DFT results

Q: What does PET-OMat-S (machine-learned potential) give for the (100) surface of Ni2ZrGe2 in P4/nmm (5.7 Å film)?
A: The surface energy is 1.40 J/m².

Q: What does HSE give for a neutral P vacancy defect in CaCo4P2 (calcium cobalt phosphide) in P42/mnm, #136 (28-site supercell, all Δμ = 0 relative to the elemental phases) (remark: doubtful: it includes the strain energy of another functional's geometry)?
A: The formation energy is -5.69 eV.